DFT results

Q: What does r2SCAN+rVV10 give for the reaction Si-O + CH3OH → Si-OCH3 + H-O of one molecule with one Si-O bond in OSG network (SiCOH) of composition Si₃₀C₁₀O₅₅H₃₀ with a third as many CH3 groups as silicon atoms (at one 1.62 Å bond picked as typical, with the attacked Si bonded to 4 O, and the leaving O to 2 Si at an angle of 136° to the bond) (remark: the glass is a bond-switching model; the highest of 2 saddles)?
A: The zero-point correction to E_TS, with the free gas and the empty glass as reference is -0.03 eV.

Task: estimate the r2SCAN+rVV10 result for the reaction La-O + CH3OH → La-OCH3 + H-O of one molecule with one La-O bond in glassy LaAlO₃ (at one 2.64 Å bond picked as typical, with the attacked La bonded to 7 O, and the leaving O to 2 Al and 1 La at angles of 92° and 113° to the bond) (remark: a learned potential made the glass; other bonds change too; rough, as the saddle's unstable mode wasn't resolved; the attacked bond doesn't fully break).
Answer: zero-point correction to E_TS, with the free gas and the empty glass as reference 0.12 eV